Simulation summary

Within PET-MAD-S 1.6+D3(BJ) (machine-learned potential), BaZnOTe (space group Cmcm) is found to have a bulk modulus of 50 GPa.
Within HSE06, NbRuSi (space group P4/nmm) is found to have a bulk modulus of 206 GPa.
Within SevenNet-l3i5 (machine-learned potential), Li₂BaSrP₂ (space group P3̄m1, #164) is found to have a bulk modulus of 40 GPa.
Laves phase CsBi2 (space group Fd-3m) was studied in PBEsol, where its bulk modulus equals 31 GPa.
Within PBEsol, Sc2ZrIn (space group P4/mmm) is found to have a bulk modulus of 77 GPa.
Within PET-MAD-S 1.6 (machine-learned potential), InAl$_{3}$P$_{2}$Bi$_{2}$ (space group Cmm2) is found to have a bulk modulus of 56 GPa.
SrZrPt$_{2}$ (space group P4/mmm) was studied in PET-OMat-S (machine-learned potential), where its bulk modulus equals 85 GPa.
CuAlSSe (space group Cc) was studied in PBEsol, where its bulk modulus equals 82 GPa.
Mg2LuAg (space group F-43m) was studied in SevenNet-l3i5 (machine-learned potential), where its bulk modulus equals 52 GPa.
ordered In$_{0.5}$Al$_{0.5}$Sn (space group P4/mmm) was studied in r2SCAN, where its bulk modulus equals 44 GPa.
Mg6Au2Pd (space group P-3m1) was studied in MACE-MPA-0 (machine-learned potential), where its bulk modulus equals 57 GPa.
Within MACE-MPA-0 (machine-learned potential), BaCdO2 (space group P3121) is found to have a bulk modulus of 67 GPa.
Within PET-MAD-S 1.6 (machine-learned potential), Cs$_{2}$Li$_{2}$SSe (space group P4mm) is found to have a bulk modulus of 22 GPa.
Within PBEsol, WPt$_{3}$In$_{2}$ (space group P4/mmm) is found to have a bulk modulus of 196 GPa.
KHI2 (space group I4/mcm) was studied in PBEsol+D3(BJ), where its bulk modulus equals 15 GPa.
Li$_{2}$YRhO$_{4}$ (space group P2/m) was studied in SevenNet-l3i5 (machine-learned potential), where its bulk modulus equals 91 GPa.
Cd$_{2}$Si$_{2}$AsP$_{3}$ (space group C2) was studied in PBEsol, where its bulk modulus equals 79 GPa.
Within SevenNet-0 (machine-learned potential), CaIr$_{2}$Al$_{3}$ (space group P4/mmm) (remark: doubtful: it relaxed to a cell whose proportions differ from the given one's by over 8%) is found to have a bulk modulus of 122 GPa.
Within PBEsol, Ca$_{6}$ZrS$_{8}$ (space group Fm-3m) is found to have a bulk modulus of 55 GPa.
Within PBEsol, KNaSrSn (space group F-43m) is found to have a bulk modulus of 20 GPa.
Within SevenNet-0 (machine-learned potential), ScTaP$_{2}$ (space group P4/mmm) is found to have a bulk modulus of 148 GPa.
CuAgHgSiSeTe$_{3}$ (space group P1) was studied in PET-OMAD-S (machine-learned potential), where its bulk modulus equals 49 GPa.
Within EAM (force field), AgZr$_{6}$Al (space group P4/mmm) is found to have a bulk modulus of 92 GPa.
Within PBEsol, InAl2Ga4P4Sb3 (space group Cm) is found to have a bulk modulus of 65 GPa.
Hf$_{2}$TaWS$_{4}$Se$_{4}$ (space group C2/m) was studied in rVV10, where its bulk modulus equals 42 GPa.
Ag2Br3Cl (space group Pm) was studied in rVV10, where its bulk modulus equals 25 GPa.
Within PET-OMat-S (machine-learned potential), ScRu$_{2}$RhB$_{2}$ (space group Cmmm) is found to have a bulk modulus of 220 GPa.
Within PBEsol, WMo$_{2}$Cr (space group P4/mmm) is found to have a bulk modulus of 287 GPa.
Within PBEsol, Ni$_{2}$CuIn (space group P4/mmm) is found to have a bulk modulus of 164 GPa.
Within HSE06, Ti$_{3}$Mo$_{2}$Ni (space group P4/mmm) is found to have a bulk modulus of 178 GPa.
Within PET-OMAD-S (machine-learned potential), AgAlSeTe (space group Cc) is found to have a bulk modulus of 52 GPa.
Within r2SCAN, alpha-quartz SiO2 (space group P3221) (at 1.5 GPa) is found to have a bulk modulus of 46 GPa. When SiO2 (α-quartz, P3121) at ambient pressure is measured, the bulk modulus is 37 GPa.